With rev-vdW-DF2, we obtain for an ordered monolayer of the phosphonic acid C11H23O3P (R-PO(OH)2 → RPO3H* + H*, R = undec-10-enyl, H* on a surface anion) on adsorbate-free α-Al₂O₃(0001) (molecules packed at 3.41 per nm², 2 to a cell) (remark: protons moved, so the layer isn't quite the equation's product; includes a rearrangement of the surface) a gauche defect count of the molecular tails of 0 per cell, an average number of molecule–surface bonds of 2 per molecule and an average length of the bonds between the molecule's oxygen and surface aluminum of 1.79 Å. With rev-vdW-DF2, we obtain for an ordered monolayer of the carboxylic acid C13H26O2 (R-COOH → RCOO* + ½ H2, R = dodecyl) on adsorbate-free W(110) surface (molecules packed at 4.72 per nm², 1 to a cell) a gauche defect count of the molecular tails of 0 per cell, an average number of molecule–surface bonds of 2 per molecule and an average length of the bonds between the molecule's oxygen and surface tungsten of 2.10 Å. With rev-vdW-DF2, we obtain for an ordered monolayer of the alcohol C12H26O (R-OH → RO* + ½ H2, R = dodecyl) on adsorbate-free Cu(111) surface (molecules packed at 4.55 per nm², 1 to a cell) a gauche defect count of the molecular tails of 0 per cell, an average number of molecule–surface bonds of 3 per molecule and an average length of the bonds between the molecule's oxygen and surface copper of 2.04 Å. With rev-vdW-DF2, we obtain for an ordered monolayer of the alcohol C18H38O (R-OH → RO* + ½ H2, R = octadecyl) on bare Mo(110) (3.58 molecules per nm², 1 per cell) a gauche defect count of the molecular tails of 0 per cell, an average number of molecule–surface bonds of 3 per molecule and an average length of the bonds between the molecule's oxygen and surface molybdenum of 2.20 Å.